DFT results

WC run on AlInSb2 (P3m1, trigonal), (0001)-plane biaxial strain: -0.5% finished: m_h* (harmonic average over directions) = 0.091 m_e
PBE+D3(BJ) run on ZnSnCd2O4 (Pmm2, orthorhombic) finished: m_h* (harmonic average over directions) = 4.059 m_e